First-principles data

We ran HSE06 on Pt on Ga's site in zinc-blende GaAs (F-43m) (charge 0, spin 3/2, about Td symmetry, nucleus: Pt with 4 As at 2.44 Å, part of the defect and with the most spin) (remark: transition-metal guests' couplings missed their lab check; the ground state is unsure; the orbital term is left out, and may be large) and found that its anisotropic ¹⁹⁵Pt hyperfine coupling constant b (A∥ = a + 2b) is 0.00 MHz.
When platinum on the gallium site (PtGa) in wurtzite GaN (#186) (charge +1, spin 1, about Cs symmetry, nucleus: Pt with 4 N at 1.99 to 2.11 Å, part of the defect and with the most spin) is calculated with HSE06 (remark: transition-metal guests' couplings missed their lab check; the ground state is unsure; the orbital term is left out, and may be large), the anisotropic ¹⁹⁵Pt hyperfine coupling constant b (A∥ = a + 2b) is -174 MHz.
We ran r2SCAN on HSE06 geometries on platinum on the aluminum site (PtAl) in wurtzite AlN (#186) (charge +1, spin 1, about C3v symmetry, nucleus: Pt with 4 N at 2.03 to 2.05 Å, part of the defect and with the most spin) (remark: transition-metal guests' couplings missed their lab check; the orbital term is left out, and may be large; in a test radical the isotropic part was over 25% off the all-electron value) and found that its anisotropic ¹⁹⁵Pt hyperfine coupling constant b (A∥ = a + 2b) is -214 MHz.